{"formula": "RbNaTa2O6", "sg": "Fm-3m", "xc": "GGA-PBEsol", "formation energy per atom [eV/atom]": -2.7}
{"formula": "Sr2Hf3S8", "sg": "C2/m", "case": "at 2 GPa", "xc": "DD-r2SCANH", "computed smallest valence-to-conduction band gap at the same k-point [eV]": 3.136}
{"formula": "AlGa2PSb2", "sg": "P3m1, No. 156", "case": "+1% isotropic strain within the (10-10) plane", "xc": "PET-OMat-S (machine-learned potential)", "strain energy Es [meV per atom]": 1.739, "average of the two in-plane principal stresses (tension taken as positive) [GPa]": 1.034}
{"formula": "Ru2Si2Sr", "sg": "I4/mmm, No. 139", "xc": "HISS", "cell volume per atom [Å³/atom]": 18}